When a two-dimensional structure of FeS (iron(II) sulfide) [P4/nmm] (3-layer-thick film) is calculated with DFT (LDA) (remark: doubtful), the electronic DOS in a window of about ±0.2 eV centered on the Fermi energy is 0.529 states/eV per atom.

In the lab, bulk PbSeO3 (P21/m) shows a band gap of 3.17 eV. When a two-dimensional structure of molybdomenite (lead selenite) (thickness 1 layer) is calculated with HSE06@PBE, the calculated Eg^dir is 4.940 eV.